Simulation summary

crystal, space group, method, remark, energy of mixing from ScS and ScN in the Fm-3m structure [meV/atom]
Sc4S3N, "Pm-3m, cubic", rSCAN, doubtful: it includes the strain energy of another functional's geometry, 217.0